DFT results

| formula | symmetry | functional | result | lab value |
|---|---|---|---|---|
| Sr2CdAs2 | Cmc21 | ensemble Monte Carlo (on r2SCAN's valleys corrected by HSE06) | mean velocity of electrons over their first 50 nm at 100 kV/cm 3.20 10⁷ cm/s; drift velocity of electrons at 100 kV/cm 0.55 10⁷ cm/s | - |
| stannite CuZn2GaSe4 | I-42m | perturbation theory (r2SCAN) | electronic permittivity, as AMSET was given it 7.7 | - |
| Ti5O2 | C2/m | r2SCAN+rVV10 | mean ε2 of the transitions between bands from 800 to 2500 nm 31.3; mean absorption of a small sphere in water from 700 to 1350 nm 4.4 μm² per μm³; mean absorption of a small sphere in water from 400 to 700 nm 14.3 μm² per μm³ | - |
| PbSnO4 | I-4 | HSE | calculated least direct gap 2.63 eV | - |
| L12 LuGa3 | - | the Boltzmann equation for a metal (on r2SCAN's electron-phonon coupling, with PBEsol's spin-orbit correction) | mean free path of electrons at 300 K in r2SCAN, with any correction for spin-orbit coupling 8.1 nm; phonon-limited resistivity at 300 K in r2SCAN, with any correction for spin-orbit coupling 12.84 μΩ cm; resistivity at 300 K of a square wire 8 nm wide in r2SCAN, with any correction for spin-orbit coupling 25.6 μΩ cm; Drude lifetime of the electrons at 300 K in r2SCAN, with any correction for spin-orbit coupling 6.9 fs; ratio of the highest to the lowest resistivity by direction in r2SCAN, with any correction for spin-orbit coupling 1.00; phonon-limited resistivity at 300 K along the best direction in r2SCAN, with any correction for spin-orbit coupling 12.84 μΩ cm | - |
| NbSbO4 | Pbcn | HSE | calculated least direct gap 2.94 eV; calculated band gap with spin-orbit coupling 2.75 eV | NbSbO4 (Pna21): band gap = 3.12 eV (powder), band gap = 3.1 eV (powder) |
| Cu2B2Se3S | C2 | r²SCAN | shear modulus 57 GPa; Young's modulus 144 GPa | - |
| Li3MgGe | R3m | r2SCAN+rVV10 | shear modulus 28 GPa; Young's modulus 66 GPa | - |
| CdZn2O3 | Cmc21 | HSE | calculated least direct gap 1.86 eV | - |
| Zr4ON | P-3m1 | r²SCAN | net magnetic moment 0.00 μB per atom | - |
| Fe2Ir | I4/mmm | r²SCAN | shear modulus 103 GPa; Young's modulus 268 GPa | - |
| Mg4Te3S | P-4m2 | HSE | calculated least direct gap 2.99 eV | - |